We ran HSE06-D3(BJ)//r2SCAN+rVV10 on the etch step (*O)3SiF + CF3(g) → (*O)2SiF• + *OCF3 (CF3• breaking the Si-O back bond, from the O side) on α-cristobalite SiO2(101) with 4.9 F per nm² (1.63 nm² cell) (remark: not checked against measurements) and found that its adsorption energy before reaction (negative if bound) is -0.15 eV and its reaction energy (from the separated reactants to the product, at the best site found) is 1.65 eV.